Simulation summary

Crystal; Symmetry; Functional; Remark; Energy per atom referenced to the I-42d structure [meV/atom]
Ag1 Ga1 Se2; No. 31; LAK; doubtful: it includes the strain energy of another functional's geometry; 95.31